1. Ca₂H₃Br in P3̄m1, neutral point defect Va_Ca, 54-atom supercell, referenced to the pure elements: DFT-LDA (remark: doubtful: it includes the strain energy of another functional's geometry) formation energy 3.45 eV